Formula & Space group & Method & c_v at 298 K [J g⁻¹ K⁻¹] \\
\hline
Cu6TaNbSe8 & F-43m & r2SCAN meta-GGA & 0.293 \\
KNaNdTaO5 & P4/nmm & r2SCAN meta-GGA & 0.389 \\